First-principles data

When SnCd<sub>2</sub>SiP<sub>4</sub> (space group I-4) is calculated with r2SCAN+rVV10, the shear modulus G is 36 GPa and the Young's modulus is 92 GPa.
We ran r2SCAN on CaGeTe2 (space group R-3m) and found that its shear modulus G is 30 GPa and its Young's modulus is 74 GPa.
When Ga<sub>4</sub>AuPd<sub>3</sub>Eu<sub>2</sub> (space group P4mm) is calculated with r2SCAN, the shear modulus G is 19 GPa and the Young's modulus is 53 GPa.
We ran r2SCAN on Ba<sub>3</sub>P<sub>6</sub>O<sub>6</sub>N<sub>8</sub> (space group P-3) and found that its shear modulus G is 58 GPa and its Young's modulus is 146 GPa.
When Mg<sub>2</sub>BaCl<sub>6</sub> (space group P-31m) is calculated with r2SCAN, the shear modulus G is 13 GPa and the Young's modulus is 35 GPa.
We ran r2SCAN on Al<sub>4</sub>ThC<sub>4</sub> (space group I4/m) and found that its shear modulus G is 113 GPa and its Young's modulus is 279 GPa.
We ran r2SCAN on double perovskite TaHoEu<sub>2</sub>O<sub>6</sub> and found that its shear modulus G is 77 GPa and its Young's modulus is 199 GPa.
We ran r2SCAN+U on WMgSrBaO<sub>6</sub> (space group F-43m) and found that its shear modulus G is 87 GPa and its Young's modulus is 216 GPa.